DFT results

According to DFT (PBEsol), Ta3Ti (space group R-3m, rhombohedral) (on the lattice of TiMo3) has a mean NN distance of 2.691 angstrom and a Ta-site bond length averaged over the 8 nearest neighbours of 2.708 angstrom.
At the DFT (PBE) level, Ta2VSi6 (space group C222) (+3% biaxial strain in the (001) plane, other dimensions held) shows a mean NN distance of 2.561 angstrom, a minimum distance from Si to its nearest neighbors of 2.539 angstrom and a longest Si bond length in the first coordination shell of 2.952 angstrom.
At the DFT (PBEsol) level, BiLaLi2S4 (space group C2/m, monoclinic) (on the lattice of Li2YBiS4) shows a mean NN distance of 2.642 angstrom and a La-site bond length averaged over the 6 nearest neighbours of 2.819 angstrom.
According to DFT (PBEsol), ZrSrO3 (space group Cmcm, orthorhombic) (-2.25% biaxial strain in the (001) plane, other dimensions held) has a mean NN distance of 2.152 angstrom, a minimum distance from Sr to its nearest neighbors of 2.428 angstrom and a longest Sr bond length in the first coordination shell of 3.015 angstrom.
According to DFT-LDA, wurtzite InAs (+2.25% shear strain between [1-100] and [11-20]) has a mean NN distance of 2.607 angstrom, a minimum distance from As to its nearest neighbors of 2.607 angstrom and a longest As bond length in the first coordination shell of 2.619 angstrom.
According to DFT-LDA, GeSiO4 (space group C2, monoclinic) (on the lattice of SnSiO4) has a mean NN distance of 1.653 angstrom.
At the DFT (PBE) level, CdFeCs2Ge6N6 (space group Fm-3m, cubic) (remark: doubtful) shows a mean NN distance of 2.095 angstrom and a first-shell ⟨d⟩ at the Ge site of 1.657 angstrom.
According to DFT-LDA, a two-dimensional structure of ScSnSbTe4 has a mean NN distance of 2.940 angstrom, a vertical height h between the lowest and highest atoms of 10.65 angstrom, a unit-cell parameter a of 4.195 angstrom and a Sc-site bond length averaged over the 6 nearest neighbours of 2.910 angstrom.
At the DFT (PBE) level, HfSiO4 (space group F-43m, cubic) (+2% biaxial strain in the (001) plane, other dimensions held) shows a mean NN distance of 1.706 angstrom, a minimum distance from Hf to its nearest neighbors of 1.963 angstrom and a longest Hf bond length in the first coordination shell of 1.963 angstrom.
According to DFT (PBEsol), ZrHf3C4 (space group P4/mmm, tetragonal) (on the lattice of Hf3TiC4) has a mean NN distance of 2.259 angstrom and a Zr-site bond length averaged over the 6 nearest neighbours of 2.275 angstrom.
According to DFT (PBEsol), MoCrMg2O8 (space group Amm2, orthorhombic) (-2.25% uniaxial strain along [100], other dimensions held) has a mean NN distance of 1.753 angstrom, a minimum distance from O to its nearest neighbors of 1.614 angstrom and a longest O bond length in the first coordination shell of 1.792 angstrom.
According to DFT (PBEsol), LiAuSe (space group P63/mmc) (on the lattice of LiAuTe) has a mean NN distance of 2.861 angstrom and a Se-site bond length averaged over the 3 nearest neighbours of 2.668 angstrom.
At the r2SCAN meta-GGA level, pyrochlore La2Ti2O7 (space group Fd-3m) (+3% biaxial strain in the (110) plane, other dimensions held) shows a mean NN distance of 2.094 angstrom, a minimum distance from La to its nearest neighbors of 2.296 angstrom and a longest La bond length in the first coordination shell of 2.311 angstrom.
According to DFT (PBE), In2Si2O7 (space group C2/m, monoclinic) (+2.25% biaxial strain in the (100) plane, other dimensions held) has a mean NN distance of 1.752 angstrom, a minimum distance from In to its nearest neighbors of 2.187 angstrom and a longest In bond length in the first coordination shell of 2.311 angstrom.
According to DFT (PBE), TaLuO4 (space group P-4m2, tetragonal) (remark: doubtful) has a mean NN distance of 2.062 angstrom and a Lu-site bond length averaged over the 4 nearest neighbours of 2.121 angstrom.
According to DFT-LDA, Sn2AgIrHf2 (space group R3m, rhombohedral) (+1.6% uniaxial strain along [1-100], other dimensions held) has a mean NN distance of 2.681 angstrom, a minimum distance from Sn to its nearest neighbors of 2.704 angstrom and a longest Sn bond length in the first coordination shell of 3.159 angstrom.
At the PBE+D3(BJ) level, VZrHf2Se8 (space group P-3m1, trigonal) (on the lattice of Hf2ZrVS8) shows a mean NN distance of 2.591 angstrom and a Se-site bond length averaged over the 3 nearest neighbours of 2.591 angstrom.
According to DFT (PBEsol), a two-dimensional structure of Bi4S3Te3 (+0.8% biaxial strain in its plane) has a mean NN distance of 2.847 angstrom, a vertical height h between the lowest and highest atoms of 7.719 angstrom, a minimum distance from S to its nearest neighbors of 2.699 angstrom and a longest S bond length in the first coordination shell of 3.184 angstrom.
According to PBE+D3(BJ), ZrSnSe4 (space group P-3m1, trigonal) (on the lattice of SnGeSe4) has a mean NN distance of 2.691 angstrom and a Zr-site bond length averaged over the 6 nearest neighbours of 2.683 angstrom.
According to DFT (PBE), a two-dimensional structure of HfSSe (remark: doubtful) has a mean NN distance of 2.605 angstrom.
According to DFT (PBE), Zn4MgO5 (space group R3m, rhombohedral) (+3% biaxial strain in the (0001) plane, other dimensions held) has a mean NN distance of 2.029 angstrom, a minimum distance from Mg to its nearest neighbors of 2.022 angstrom and a longest Mg bond length in the first coordination shell of 2.035 angstrom.
At the DFT (PBE) level, a two-dimensional structure of MoWS4 (+0.5% biaxial strain in its plane) shows a mean NN distance of 2.417 angstrom, a vertical height h between the lowest and highest atoms of 3.125 angstrom, a minimum distance from S to its nearest neighbors of 2.414 angstrom and a longest S bond length in the first coordination shell of 2.426 angstrom.
According to DFT (PBEsol), a two-dimensional structure of MoSe2 (+1% biaxial strain in its plane) has a mean NN distance of 2.522 angstrom, a vertical height h between the lowest and highest atoms of 3.305 angstrom, a minimum distance from Se to its nearest neighbors of 2.522 angstrom and a longest Se bond length in the first coordination shell of 2.522 angstrom.
According to DFT (PBEsol), TiZrPb2O6 (space group P4mm, tetragonal) (+2.4% biaxial strain in the (001) plane, other dimensions held) has a mean NN distance of 2.078 angstrom, a minimum distance from Ti to its nearest neighbors of 1.762 angstrom and a longest Ti bond length in the first coordination shell of 1.762 angstrom.
At the DFT (PBE) level, PbSi2Ge3 (space group P3m1, trigonal) (+2.25% biaxial strain in the (0001) plane, other dimensions held) shows a mean NN distance of 2.506 angstrom, a minimum distance from Si to its nearest neighbors of 2.433 angstrom and a longest Si bond length in the first coordination shell of 2.550 angstrom.
At the DFT (PBE) level, Fe (space group I-43m, cubic) (remark: doubtful) shows a mean NN distance of 2.383 angstrom, a unit-cell parameter a of 8.870 angstrom and a first-shell ⟨d⟩ at the Fe site of 2.626 angstrom.
At the DFT (PBE) level, LaAsTe3 (space group P21/m, monoclinic) (+3% uniaxial strain along [100], other dimensions held) shows a mean NN distance of 2.784 angstrom, a minimum distance from As to its nearest neighbors of 2.646 angstrom and a longest As bond length in the first coordination shell of 2.675 angstrom.
According to PBE+D3(BJ), Zn2PBr (space group R3m) (+1.12% shear strain between [11-20] and [1-100]) has a mean NN distance of 2.358 angstrom, a minimum distance from Br to its nearest neighbors of 2.629 angstrom and a longest Br bond length in the first coordination shell of 2.648 angstrom.
At the DFT (PBE) level, NbTaZrN3 (space group C2/c, monoclinic) (+1% uniaxial strain along [001], other dimensions held) shows a mean NN distance of 2.201 angstrom, a minimum distance from Nb to its nearest neighbors of 2.235 angstrom and a longest Nb bond length in the first coordination shell of 2.337 angstrom.
At the DFT (PBEsol) level, NbTaC2 (space group P-3m1, trigonal) (on the lattice of TaNbN2) shows a mean NN distance of 2.179 angstrom and a C-site bond length averaged over the 6 nearest neighbours of 2.210 angstrom.
At the DFT (PBE) level, Hf2Zr2C3N (space group R-3m) (+1.6% biaxial strain in the (10-10) plane, other dimensions held) shows a mean NN distance of 2.321 angstrom, a minimum distance from Hf to its nearest neighbors of 2.326 angstrom and a longest Hf bond length in the first coordination shell of 2.383 angstrom.
At the DFT (PBEsol) level, OsNbLi2N6 (space group R-3, rhombohedral) (on the lattice of Li2NbOsO6) shows a mean NN distance of 1.942 angstrom and a N-site bond length averaged over the 3 nearest neighbours of 1.982 angstrom.